Calculated properties

monoclinic AsF4K [#5], +1.5% biaxial strain in the (001) plane, other dimensions held
functional: r²SCAN+D3(BJ)-ATM
static dielectric constant ε0: 6

CsRbAuI [F-43m]
functional: DFT (PBEsol)
static dielectric constant ε0: 9